Computed values

crystal	symmetry	theory	enthalpy of formation [eV per atom]
triclinic KBa4Nb3S12	P1, #1	r²SCAN+rVV10	-1.71
rhombohedral Na2BeSb	R-3m, #166	DFT (r2SCAN)	-0.10
tetragonal LaZn3Al	I-4m2, #119	DFT (r2SCAN)	-0.44
rhombohedral LiIn2SbO6	R3, #146	DFT (r2SCAN)	-1.81